Computed values

clean surface of InGaZnO$_{4}$ in the amorphous phase, surface Zn atom (bonded to H and 3 O; 1.6 Å below the adsorbate-free surface's top heavy atom) beside intact adsorbed SiH3(NiPr2), 0.86 nm⁻² coverage by r2SCAN ΔSCF on r2SCAN+rVV10 geometries (remark: its lab check passed, but had no case like this; one small patch, and a learned potential made the glass; partly dissociated, with a bond stretched by over 18%; its calibration, in a metal, may not carry over; at best metastable, as a reacted form is lower; a bond of the surface opens) → Zn 2p3/2 core-electron binding energy (CEBE) from the adsorbate-free substrate's vacuum level on a scale anchored to one measured line 1027.26 eV